A (30-31)-oriented surface of Ba-Pd compound BaPd5 in P6/mmm was studied in DFT (r2SCAN), where its work function Φ equals 3.81 eV.
Within DFT-PBEsol, a (20-1)-oriented surface of Ba2PtSb2 (barium platinum antimonide) in C2/m is found to have a work function Φ of 3.19 eV.
Within DFT (r2SCAN), a (201)-oriented surface of Ca2PbGe2 (calcium lead germanide) in P4/mbm is found to have a work function Φ of 3.59 eV.
Within DFT (r2SCAN), a (010)-oriented surface of Ba-Zn-Al compound Ba3Zn2Al in C2/c is found to have a work function Φ of 1.86 eV.